Formula; Symmetry; Functional; Atomic volume [Å³ per atom]
orthorhombic SrLi2Ni; Cmcm; PET-OMat-S (machine-learned potential); 22